According to HSE06 ΔSCF on r2SCAN+rVV10 geometries, an F atom (bonded to 2 Hf of the surface) of reacted hexafluorobutadiene (split into C4F5 (on O) and F (on Hf)) on aminated monoclinic HfO2(001), with 3.8 bridging NH2 and 3.8 bridging OH per nm² (coverage 0.95 per nm²) (remark: its lab check passed, but had no case like this; the surface is metastable, as it has a lower form; other products may be lower) has a F 1s binding energy (referenced to the vacuum level of the adsorbate-free surface, calibrated to one measured line) of 689.39 eV.